Simulation summary

HSE06 run on Ag5Al7 in Pm, neutral C interstitial, 24-atom cell finished: mean density of states in a window of roughly ±0.4 eV centred on EF = 0.247 states/eV per atom